First-principles data

With r2SCAN+U, we obtain for Li₄Cr₅Ti₃O₁₆ (Cm, No. 8) a density of 4.13 g/cm³ and an energy above competing phases of 31 meV/atom.

With r²SCAN, we obtain for Tb₃Pt₂In₃ (P-62m, No. 189) a density of 10.76 g/cm³, an energy above competing phases of 18 meV/atom and a states at Fermi level of 0.56 per eV per atom.

Calculations on Ni2HfSi (Pnma) with r²SCAN yield a density of 10.10 g/cm³, an energy above competing phases of 47 meV/atom, a cohesive energy of 5.86 eV/atom and a states at Fermi level of 0.45 per eV per atom.

Calculations on MgPd₄Cu (Cmmm, No. 65) with r²SCAN yield a density of 9.83 g/cm³, an energy above competing phases of 22 meV/atom, a cohesive energy of 4.00 eV/atom and a states at Fermi level of 0.42 per eV per atom.

Calculations on NdPtAl (Pnma) with r²SCAN yield a density of 9.71 g/cm³, an energy above competing phases of -40 meV/atom and a states at Fermi level of 0.58 per eV per atom.

Calculations on Sc₃Mg₂Tc (Cmmm, No. 65) with r2SCAN+rVV10 yield a density of 3.71 g/cm³, an energy above competing phases of -9 meV/atom, a cohesive energy of 3.96 eV/atom and a states at Fermi level of 0.76 per eV per atom.

With r2SCAN+rVV10, we obtain for Pt₂InTe₃ (P-3m1, No. 164) a density of 9.91 g/cm³, an energy above competing phases of 1 meV/atom, a cohesive energy of 4.22 eV/atom and a states at Fermi level of 0.26 per eV per atom.

Calculations on Ag₃ScCl₆ (R-3, No. 148) with r²SCAN yield a density of 4.08 g/cm³, an energy above competing phases of 14 meV/atom and a cohesive energy of 3.39 eV/atom.

Calculations on TiFePd6 (P4/mmm) with r²SCAN yield a density of 10.56 g/cm³, an energy above competing phases of 2 meV/atom, a cohesive energy of 4.66 eV/atom and a states at Fermi level of 0.37 per eV per atom.

With r²SCAN, we obtain for Pb₃CdSe₄ (R-3m, No. 166) a density of 7.86 g/cm³, an energy above competing phases of 36 meV/atom and a cohesive energy of 3.12 eV/atom.

Calculations on Zr₃Co₈Al (R3m, No. 160) with r²SCAN yield a density of 7.93 g/cm³, an energy above competing phases of 65 meV/atom, a cohesive energy of 5.12 eV/atom and a states at Fermi level of 0.93 per eV per atom.

With r²SCAN, we obtain for Ag₃AuCd (Cm, No. 8) a density of 11.80 g/cm³, an energy above competing phases of 1 meV/atom, a cohesive energy of 2.72 eV/atom and a states at Fermi level of 0.26 per eV per atom.

Calculations on Ba₃Hf₂O₇ (I4/mmm, No. 139) with r²SCAN yield a density of 7.70 g/cm³, an energy above competing phases of -1 meV/atom and a cohesive energy of 6.75 eV/atom.

With r²SCAN, we obtain for KCd₂Ge₂ (I4/mmm, No. 139) a density of 5.59 g/cm³, an energy above competing phases of 9 meV/atom, a cohesive energy of 2.29 eV/atom and a states at Fermi level of 0.24 per eV per atom.

With r²SCAN, we obtain for Hf₂TiN (P6₃/mmc, No. 194) a density of 10.76 g/cm³, an energy above competing phases of 146 meV/atom, a cohesive energy of 6.49 eV/atom and a states at Fermi level of 0.83 per eV per atom.

Calculations on Nb₃Mo₇ (C2/m, No. 12) with r2SCAN+rVV10 yield a density of 9.78 g/cm³, an energy above competing phases of 6 meV/atom, a cohesive energy of 6.33 eV/atom and a states at Fermi level of 0.47 per eV per atom.